Within r²SCAN, the cadmium zinc sulfide CdZn₃S₄ (R3m) (remark: without LO-TO splitting) is found to have a highest optical phonon frequency at Γ of 344 cm⁻¹. Within vdW-DF, SrCa2LaRh (P4/mmm) is found to have an E_f of -0.36 eV per atom. Within DFT-LDA, LaH₂I (P3̄m1) is found to have a hole conductivity effective mass (directional harmonic mean) of 1.085 m_e, a Hill-averaged shear modulus G_H of 19.75 GPa, a Young's modulus (Voigt–Reuss–Hill average) of 49.85 GPa, a C11 of 105.2 GPa and a C12 of 31.16 GPa. Within DFT-LDA, BiSbO₄ (I4₁/a) is found to have a conduction-band effective mass of 0.77 m_e. Within MACE-MPA-0 (machine-learned potential), Cu2HgGeS2Te2 (Fmm2) is found to have a minimum optical phonon frequency ω_min at the Γ point (imaginary modes negative) of 26.04 cm⁻¹. Pd (Fm-3m) was studied in GGA-PBEsol, where its C44 equals 77.11 GPa, its Voigt-Reuss-Hill Poisson ratio ν_VRH equals 0.379, its polycrystalline longitudinal sound velocity equals 4.782 km s⁻¹, its shear sound speed (polycrystalline) equals 2.108 km s⁻¹ and its Θ_D (elastic) equals 289.6 K. In experiments on it, the C44 is 71.7 GPa (fcc, 298 K), the Poisson's ratio is 0.39 (fcc), the longitudinal speed of sound is 4.68 km/s, the transverse speed of sound is 1900 m/s (fcc) and the Debye temperature is 275 K. Within HSE, Cu₂ScInS₃Te (P1) (remark: doubtful: it includes the strain energy of another functional's geometry) is found to have an E_f of -0.87 eV per atom. Within r²SCAN, Ga₃Al₂P₂Sb₃ (R3m) (+4.5% shear strain between [11-20] and [1-100]) is found to have an average nearest-neighbor distance of 2.483 Å, a shortest center-to-vertex distance in the P coordination polyhedron of 2.372 Å and a maximum first-shell bond length around phosphorus of 2.523 Å. Rb₄AuI₂Cl (P2/m) was studied in r²SCAN, where its ε_∞ (isotropic average) equals 2.779 and its directionally averaged long-wavelength refractive index equals 1.667. Within HISS, Na₄AuI₂Cl (P2/m) is found to have a computed VBM–CBM gap of 2.91 eV. the niobium cobalt platinum silicide NbCoPtSi₂ (I4̄m2) was studied in r²SCAN, where its crystal density equals 9.592 g cm⁻³, its average nearest-neighbor distance equals 2.414 Å, its a-axis lattice constant equals 3.692 Å, its length of lattice vector c equals 10.24 Å and its mean bond length between the Pt site and its 4 nearest neighbours equals 2.328 Å. CdPb2Se3 (P-3m1) was studied in SevenNet-l3i5 (machine-learned potential), where its bulk modulus B equals 53 GPa.